DFT results

We ran r2SCAN on ScZr5 (space group P-62m) and found that its theoretical electronic band gap is 0.00 eV.